Q: What does PBEsol give for the (001) face of Pt2Mo-type Ni$_{2}$V (Immm) (film 15.0 angstroms in thickness)?
A: The γ$_{surf}$ is 3.03 J/m^2.

Task: estimate the LDA result for a 2D sheet of SbScSeTe$_{2}$ (R3m) (3-layer-thick film) (remark: doubtful).
Answer: vacuum work function 5.92 eV

Q: What does PET-OMat-S (machine-learned potential) give for a neutral P vacancy (5-fold site) in WP2 (Cmc21) (36-atom cell, P-rich)?
A: The formation energy E$_{f}$ is 2.65 eV.

Q: What does PBE+D3(BJ) give for BiSbSeTe$_{2}$ (P2$_{1}$/m)?
A: The computed VBM–CBM gap is 0.15 eV.